Task: estimate the RPBE at r²SCAN's lattice result for C on the Si site neighboring a Mg atom occupying a Si lattice site (C_Si–Mg_Si) in 4H-carborundum (4H, q = 0, point group C1 (approximately Cs)) (remark: the ground state's spin is unsure).
Answer: shortest C–C bond length at the defect 1.431 angstrom